At the r2SCAN ΔSCF on r2SCAN+rVV10 geometries level, a Hf atom (in C8H18HfO2; bonded to 2 O, and to 3 O of the surface) of the adsorbed product of the step O-H* + O-Hf(OtBu)3* → (O)2Hf(OtBu)2* + tBuOH (earlier: Hf(OtBu)4 binds at O-H and loses OtBu as tBuOH) on hydroxylated m-HfO2(-111) slab with 2.3 singly coordinated and 2.3 bridge-bonded OH groups per nm² of surface (coverage 0.76 × 10¹⁴ cm⁻²) (remark: not checked against measurements; the product may have lower forms; less sure for a transition metal in a compound) shows a core-level Hf 4f7/2 binding-energy shift (relative to Hf bonded to 4 O in gaseous Hf(OtBu)4) of -0.08 eV, an initial-state part of the Hf 4f7/2 shift (relative to Hf bonded to 4 O in gaseous Hf(OtBu)4) of 0.96 eV and a final-state (screening) part of the Hf 4f7/2 shift (relative to Hf bonded to 4 O in gaseous Hf(OtBu)4) of -1.04 eV.